Computed values

Within r2SCAN meta-GGA, an In atom (bonded to 6 O; 3.84 Å from the defect) at an O vacancy holding one H (charge +1; as H on metal; the missing O was bonded to 3 In and 1 Ga; nearest metals Ga at 1.9 Å, In at 2.2 Å, In at 2.4 Å, In at 2.5 Å and Ga at 3.4 Å) in amorphous InGaZnO_x (In/Ga/Zn molar ratio 2/1/2) (remark: not checked against measurements; a learned potential made the glass; without the cell's charged background, about 0.2 eV higher per unit of positive charge; with the core hole its sign may differ) is found to have a ΔEB(In 1s, initial state) with respect to the pristine-film In average of 0.20 eV and an initial-state indium 1s core-electron binding energy minus that of the same atom without the defect of 0.13 eV.

Within r2SCAN meta-GGA, an In atom (with a share of the trapped electrons; neighbours O at 2.11, 2.14, 2.26 and 2.27 Å; nearest metal In at 3.11 Å; 1.75 Å from the defect) at an O vacancy holding one H (charge -1; as H on metal; the missing O was bonded to 4 In; nearest metals In at 1.7 Å, In at 1.9 Å, In at 2.2 Å, In at 3.1 Å and In at 3.7 Å) in amorphous InGaZnO_x (In/Ga/Zn molar ratio 10/1/1) (remark: not checked against measurements; a learned potential made the glass; it may ionize in a larger cell; metals trap two of the electrons, and in HSE06 such forms are almost never as stable as charge +1; without the cell's charged background, about 0.2 eV higher per unit of positive charge; with the core hole its sign may differ) is found to have a ΔEB(In 1s, initial state) with respect to the pristine-film In average of 0.04 eV and an initial-state indium 1s core-electron binding energy minus that of the same atom without the defect of 0.22 eV.